[HSE] AlGdPd (No. 62): density of electronic states g(E) within roughly 0.4 eV on either side of the Fermi level = 0.389 states/eV per atom, spin polarization near the Fermi level = 24.95 %, highest spin magnetic moment among all atomic sites = 7.129 μB
[SCAN] Hf2Mn3Re (No. 166) (remark: doubtful): net magnetic moment μ = 0.73 μB/atom
[MACE-MPA-0 (machine-learned potential)] AlC2SnTi6 (No. 225): cell volume per atom = 14.7 Å³/atom
[DFT-LDA] B4Lu2Rh5 (No. 69): density of electronic states g(E) within roughly 0.4 eV on either side of the Fermi level = 0.325 states/eV per atom
[DFT-LDA] Hf3O2Ti (No. 12), lattice fixed to that of Hf3ZrO2: theoretical bandgap energy = 0.00 eV
[GGA-PBEsol] delta-Al3Pd2 (No. 164): elastic constant C33 = 272.6 GPa, elastic constant C44 = 65.72 GPa, Poisson's ratio from the Hill-averaged bulk and shear moduli = 0.291, speed of sound (longitudinal, polycrystalline) = 6.113 km s⁻¹, S-wave velocity of the polycrystalline material = 3.317 km s⁻¹, Debye temperature Θ_D from the average sound velocity = 439.2 K
[HSE] Si3CSe8 (C2): theoretical lowest direct band-gap energy E_dir = 2.693 eV, directionally averaged hole effective mass (harmonic mean) = 1.127 mₑ
[GGA-PBEsol] Mg2Pb2Se5Zn (No. 44): ρ = 5.141 g/cc, nearest-neighbor distance averaged over all atoms = 2.621 Å, lattice constant a = 4.287 Å, b lattice parameter = 4.303 Å, unit cell dimension c = 32.33 Å, mean distance d_avg of the 4 nearest atoms from the Pb site = 2.918 Å